Calculated properties

MgThGe2 [I4/mmm, no. 139] / r²SCAN / bare plasma frequency ω_pl: 2.16 eV / r.m.s. Fermi speed: 7.02 ×10⁵ m/s / product of resistivity and mean free path: 79.4 ×10⁻¹⁶ Ω m² / plasma frequency along the direction where it is lowest: 0.90 eV / largest principal plasma frequency: 2.57 eV / electrical resistivity times electron mean free path (ρ·λ) for transport along the best axis: 57.9 ×10⁻¹⁶ Ω m²
Ga2Mg5 [C2/c, no. 15] / r²SCAN / bare plasma frequency ω_pl: 3.81 eV / r.m.s. Fermi speed: 6.51 ×10⁵ m/s / product of resistivity and mean free path: 23.8 ×10⁻¹⁶ Ω m² / plasma frequency along the direction where it is lowest: 3.18 eV / largest principal plasma frequency: 4.17 eV / electrical resistivity times electron mean free path (ρ·λ) for transport along the best axis: 20.4 ×10⁻¹⁶ Ω m²
Al2Zn3Mg [C2/c, no. 15] / r²SCAN / bare plasma frequency ω_pl: 8.56 eV / r.m.s. Fermi speed: 12.2 ×10⁵ m/s / product of resistivity and mean free path: 8.72 ×10⁻¹⁶ Ω m² / plasma frequency along the direction where it is lowest: 8.35 eV / largest principal plasma frequency: 8.91 eV / electrical resistivity times electron mean free path (ρ·λ) for transport along the best axis: 8.25 ×10⁻¹⁶ Ω m²
Ru5AlSi4 [P4/mmm] / r²SCAN / bare plasma frequency ω_pl: 5.30 eV / r.m.s. Fermi speed: 9.06 ×10⁵ m/s / product of resistivity and mean free path: 16.5 ×10⁻¹⁶ Ω m² / plasma frequency along the direction where it is lowest: 4.48 eV / largest principal plasma frequency: 5.67 eV / electrical resistivity times electron mean free path (ρ·λ) for transport along the best axis: 14.6 ×10⁻¹⁶ Ω m²
TaPtMgO6 [P42nm, no. 102] / r²SCAN / bare plasma frequency ω_pl: 0.91 eV / r.m.s. Fermi speed: 1.17 ×10⁵ m/s / product of resistivity and mean free path: 74.7 ×10⁻¹⁶ Ω m² / plasma frequency along the direction where it is lowest: 0.84 eV / largest principal plasma frequency: 0.94 eV / electrical resistivity times electron mean free path (ρ·λ) for transport along the best axis: 68.0 ×10⁻¹⁶ Ω m²
Zn3Pd2Mg [C2/m, no. 12] / r²SCAN / bare plasma frequency ω_pl: 5.74 eV / r.m.s. Fermi speed: 7.95 ×10⁵ m/s / product of resistivity and mean free path: 12.5 ×10⁻¹⁶ Ω m² / plasma frequency along the direction where it is lowest: 5.01 eV / largest principal plasma frequency: 6.54 eV / electrical resistivity times electron mean free path (ρ·λ) for transport along the best axis: 10.2 ×10⁻¹⁶ Ω m²
Tl2Cu3(AsF6)F6 [R-3m] / r2SCAN+U+rVV10 / bare plasma frequency ω_pl: 0.53 eV / r.m.s. Fermi speed: 0.62 ×10⁵ m/s / product of resistivity and mean free path: 123 ×10⁻¹⁶ Ω m² / plasma frequency along the direction where it is lowest: 0.06 eV / largest principal plasma frequency: 0.65 eV / electrical resistivity times electron mean free path (ρ·λ) for transport along the best axis: 82.5 ×10⁻¹⁶ Ω m²
Ta2TiS6 [C2/m, no. 12] / r2SCAN+rVV10 / bare plasma frequency ω_pl: 3.99 eV / r.m.s. Fermi speed: 5.50 ×10⁵ m/s / product of resistivity and mean free path: 17.5 ×10⁻¹⁶ Ω m² / plasma frequency along the direction where it is lowest: 1.36 eV / largest principal plasma frequency: 4.98 eV / electrical resistivity times electron mean free path (ρ·λ) for transport along the best axis: 11.0 ×10⁻¹⁶ Ω m²